We ran DD-r2SCAN on C on N's site next to O on N's site in wurtzite AlN (P63mc) (in its lowest form at each charge) (remark: not checked against measurements) and found that its lowest principal value of the force dipole tensor at defect charge q = 0 (positive when it dilates the crystal) is 2.9 eV, its intermediate principal elastic dipole component, charge 0 (sign convention: positive = expansive) is 4.4 eV and its maximum eigenvalue of the elastic dipole tensor Pij for q = 0 (positive = expansive) is 5.3 eV.

When magnesium substituting for hafnium adjacent to carbon substituting for oxygen in ferroelectric orthorhombic HfO2 (global-minimum configuration found for each charge state) is calculated with HSE06 (remark: the supercell may bias an open shell's anisotropy; not checked against measurements), the lowest principal value of the force dipole tensor at defect charge q = +1, Fermi level at the top of the valence band (positive when it dilates the crystal) is -5.3 eV, the middle principal elastic dipole moment at charge +1, Fermi level at VBM (sign convention: positive expands the crystal) is 3.6 eV and the largest elastic dipole eigenvalue at charge +1, Fermi energy at the valence-band maximum (positive if the lattice expands) is 9.3 eV.

We ran r²SCAN on C on O's site next to Mg on Ga's site in β-Ga2O3 (C2/m) (in its lowest form at each charge) (remark: the supercell may bias an open shell's anisotropy; not checked against measurements) and found that its lowest principal value of the force dipole tensor at defect charge q = 0 (positive when it dilates the crystal) is -0.5 eV, its intermediate principal elastic dipole component, charge 0 (sign convention: positive = expansive) is 10.1 eV and its maximum eigenvalue of the elastic dipole tensor Pij for q = 0 (positive = expansive) is 12.7 eV.

When hydrogen at an interstitial site adjacent to an oxygen vacancy defect in sapphire (Al2O3) (global-minimum configuration found for each charge state) is calculated with r²SCAN (remark: not checked against measurements), the lowest principal value of the force dipole tensor at defect charge q = -1, Fermi level at the top of the valence band (positive when it dilates the crystal) is -3.8 eV, the middle principal elastic dipole moment at charge -1, Fermi level at VBM (sign convention: positive expands the crystal) is 6.7 eV and the largest elastic dipole eigenvalue at charge -1, Fermi energy at the valence-band maximum (positive if the lattice expands) is 20.1 eV.